Calculated properties

Formula & Symmetry & System & Theory & Remark & Result & experimental value \\
\hline
YSc$_2$InN$_4$ (yttrium scandium indium nitride) & I4/mmm & +6.75% shear strain between [110] and [001] & r2SCAN meta-GGA & - & mean nearest-neighbor separation 2.304 angstrom; d$_{min}$(In–first shell) 2.307 angstrom; longest In–X distance (X = first-shell neighbor) 2.337 angstrom & - \\
Ti$_7$SiC$_8$ & P3m1 & - & optB88-vdW & - & volume per atom 12 Å³ per atom & - \\
Hf2Ti2CN & Pm & - & DFT (PBE) & - & volume per atom 14 Å³ per atom & - \\
Nb$_2$MnP (niobium manganese phosphide) & I$\bar{4}$ & - & DFT (PBE) & - & maximum local spin moment 1.470 μB & - \\
Ga$_6$P$_5$As & Cm & - & optB88-vdW & - & volume per atom 22 Å³ per atom & - \\
Co$_4$InAlO$_7$ (cobalt indium aluminum oxide) & P6$_3$/mmc & - & r2SCAN meta-GGA & - & net magnetization 0.0 μ_B/atom & - \\
SnWO$_5$ (tin tungsten oxide) & Pmc2$_1$ & +2% uniaxial strain along [001], other dimensions held & r2SCAN meta-GGA & - & m$_e$* 1.45 m0 & - \\
CaCo2O4 & Cmcm & - & DFT-LDA & - & longest Co–X distance (X = first-shell neighbor) 2.055 angstrom & - \\
NiBNP & P-6m2 & -1.2% biaxial strain in the (0001) plane & DFT-LDA & doubtful & mean magnitude of the group velocity on the Fermi surface 2.920 10⁵ m/s & - \\
zirconium(IV) molybdate & - & isolated sheet & HSEsol & - & ionization energy 10.0 eV & - \\
Ga$_4$AlAs$_5$ (gallium aluminum arsenide) & I$\bar{4}$m2 & on the lattice of Ga4AlP5 & DFT (PBEsol) & - & calculated energy band gap 1.1 eV & Al0.2Ga0.8As (alloy, F-43m): band gap 1.76 eV (film, low temperature, -400 mV bias, photocurrent onset) \\
NbCu & P63/mmc & - & DFT (PBE) & - & C33 215.5 GPa; C44 63.06 GPa; directionally averaged bare plasma frequency 2.787 eV; ħω_p,ab 2.901 eV; direction-averaged ρλ 23.65 10⁻¹⁶ Ω m²; product of resistivity and electron mean free path in the ab plane 22.61 10⁻¹⁶ Ω m² & - \\